Simulation summary

SevenNet-0 (machine-learned potential) predicts that Cs2ScAlC4O12 [P-1] has a lowest Γ-point phonon frequency excluding acoustic modes (imaginary reported as negative) of 49.63 cm-1.
PBEsol+DMFT predicts that orthorhombic Cu₅Mn [#65] has a largest persistent d-electron local moment in the paramagnet of 3.580 μ_B and an instantaneous d-shell moment (maximum over sites) of 3.700 μ_B.
LDA gives monoclinic W₅Te₈ [#12] a mean density of states in a window of roughly ±0.4 eV centred on EF of 0.598 states/eV per atom.
PBEsol gives Co4Sb4SeS3 [R3] (remark: doubtful) a mh* (harmonic average over directions) of 0.451 m₀.